First-principles data

We ran DFT (PBEsol) on Cd substituting for Mg in CaMg4Pd2 in P42/mnm (1 in 16) and found that its average DOS within approximately ±0.4 eV of the Fermi level is 0.425 states/eV per atom.

When the C<sub>N</sub> defect in marcasite-type RuN<sub>2</sub> (6.25% C) is calculated with N12, the average DOS within approximately ±0.4 eV of the Fermi level is 0.478 states/eV per atom.

We ran r²SCAN+rVV10 on the (110) surface plane of V<sub>5</sub>W<sub>4</sub>Cr in No. 123 (8.5 Å film) and found that its surface energy per unit area is 3.4 J/m2.

We ran r²SCAN+SOC on the (110) surface plane of ScHfZn<sub>2</sub> in No. 225 (6.9 Å film) (remark: doubtful: it includes the strain energy of another functional's geometry) and found that its surface energy per unit area is 1.6 J/m2.